Simulation summary

Formula	Symmetry	System	Theory	Remark	Volume [Å³ per atom]
tetragonal CoMo2Rh	I4/mmm	-	PBEsol	-	13.4
orthorhombic BeCd2SSe2	Imm2	-	PBEsol	-	22.9
tetragonal AgCd4	I4/m	-	r2SCAN	doubtful	20.4
Ag4Si2TeSSe4	Cm	1 + 1 superlattice	HSE06	-	25.3
monoclinic HfS8Sn2Zr	P2/m	1 + 1 superlattice	rev-vdW-DF2	-	22.8
MgZnS2	P3m1	1 + 1 superlattice	BLYP+U	-	22.6
tetragonal AuBi2CuSr4	P4/nmm	2 + 2 superlattice	PET-MAD-S 1.6+D3(BJ) (machine-learned potential)	-	30.8
Zr2Fe3W	R-3m	-	PET-OMat-S (machine-learned potential)	-	15.1